Simulation summary

Crystal & Symmetry & Functional & Remark & Mixing energy relative to Ta and Nb in the Im$\bar{3}$m structure [meV atom⁻¹] \\
\hline
Ta3Nb & Fm-3m & optB88-vdW & doubtful: it includes the strain energy of another functional's geometry & -1.343 \\